DFT results

1. orthorhombic ScPtGa (Pnma): r²SCAN+rVV10 bulk elastic modulus 138 GPa
2. orthorhombic NbCoB2 (Pnma): r2SCAN meta-GGA bulk elastic modulus 277 GPa
3. orthorhombic Tb2Ni2In (Cmmm): r2SCAN meta-GGA bulk elastic modulus 85 GPa
4. tetragonal Co5Al4Ge (P4/mmm): r2SCAN meta-GGA bulk elastic modulus 183 GPa
5. rhombohedral LiNbF6 (R-3): r2SCAN meta-GGA bulk elastic modulus 12 GPa
6. Nb2S (C2/m): r2SCAN meta-GGA bulk elastic modulus 139 GPa
7. monoclinic Zr6C5 (C2/m): r2SCAN meta-GGA bulk elastic modulus 192 GPa
8. Pr2Pd3Ge5 (Ibam): r2SCAN meta-GGA bulk elastic modulus 109 GPa
9. cubic ScRu4Sn3 (Im-3m): r2SCAN meta-GGA bulk elastic modulus 196 GPa
10. TaNi9Sb2 (P4/mmm): r2SCAN meta-GGA bulk elastic modulus 198 GPa
11. monoclinic CaY2Te4 (C2/m): r2SCAN meta-GGA bulk elastic modulus 30 GPa
12. NaRuO4 (I41/a): r2SCAN meta-GGA bulk elastic modulus 34 GPa